Crystal & System & Method & Remark & Result \\
\hline
aqueous cleavage of the Si-O bond of SiF-O at a corner of the cube Si8O12, whose other corners bear H (a cluster model of SiO2) by HF2⁻ & 3 additional explicit H₂O, etchant at 1 mol L⁻¹, alternative pathway (associative) rather than the lowest found & ωB97M-V/SMD//B3LYP-D4 & this method missed its lab check & Gibbs energy of activation at 25 °C taken as the largest increase from the reactants or any preceding minimum 51.2 kJ/mol \\
hydrolytic cleavage of the germanium–silicon bond of the SiGe model compound GeH$_{3}$-SiH$_{3}$ by H$_{3}$O⁺ in aqueous acid & 3 extra explicit water molecules, etchant 1 M, non-lowest alternative pathway, dissociative route & ωB97M-V/C-PCM//B3LYP-D4 & this method missed its lab check; rough, as a constrained structure stands in for a saddle; ωB97M-V's barriers for Ge and SiGe are far above those from measured etch rates & Gibbs energy of activation at 25 °C taken as the largest increase from the reactants or any preceding minimum 212.6 kJ/mol \\
the aqueous cleavage of the Si-O bond of Si(OH)2F-OSi(OH)3 (a cluster model of SiO2) by water & no further explicit waters, etchant at 1 mol/L, associative path & PBE0-D3(BJ)/SMD//B3LYP-D4 & this method missed its lab check & Gibbs energy of activation at 25 °C taken as the largest increase from the reactants or any preceding minimum 125.9 kJ/mol; decadic logarithm of the Eyring–Polanyi rate per bond in s⁻¹ at 25 °C in neat water -9.3 \\
hydrolysis of the Si-Si bond in Si(SiH$_{3}$)F$_{2}$-SiH$_{3}$ (a cluster model of silicon) in aqueous solution & no further explicit solvent waters, etchant at 1 M, direct pathway, no adduct & DLPNO-CCSD(T)/CBS//B3LYP-D4 plus ωB97M-V/SMD solvation & this method missed its lab check & Gibbs energy of activation at 25 °C taken as the largest increase from the reactants or any preceding minimum 151.6 kJ/mol; decadic logarithm of the Eyring–Polanyi rate per bond in s⁻¹ at 25 °C in neat water -13.8 \\